First-principles data

crystal & symmetry & system & functional & remark & result \\
\hline
AuMn$_{3}$N & P$\bar{4}$m2 & - & MGGAC & - & net spin moment 0.00 μB/atom \\
TiTaFeCo & F-43m & -1% biaxial strain in the (001) plane & LDA & doubtful & cell volume per atom 12.8 Å^3/atom \\
Nb2C & P-3m1 & - & PBEsol & - & density of states N(E) averaged over approximately E$_{F}$ ± 0.2 eV 0.492 states/eV per atom \\
selenium monosulfide & P1 & +1% biaxial strain parallel to (001) & r2SCAN+D3(BJ) & doubtful: it relaxed to a cell whose proportions differ from the given one's by over 8% & directionally averaged hole effective mass (harmonic mean) 0.594 m₀; E$_{strain}$ 0.144 meV atom⁻¹; average in-plane normal stress (+ tensile, − compressive) 0.181 GPa \\
C$_{4}$H$_{5}$N$_{3}$O$_{5}$ & P$\bar{1}$ & at a pressure of 3 GPa & HISS & - & theoretical minimum vertical band gap 3.914 eV \\
Co$_{4}$CuIn$_{3}$ & P4/mmm & - & PET-OMat-S (machine-learned potential) & without LO-TO splitting & highest optical phonon frequency at Γ 230 cm-1 \\
AsFMgO$_{4}$Pb & C2/c & - & PBEsol & - & heat of formation -1.95 eV/atom \\
Nb2W2S7Se & P3m1 & - & LDA & - & density of states N(E) averaged over approximately E$_{F}$ ± 0.4 eV 0.370 states/eV per atom \\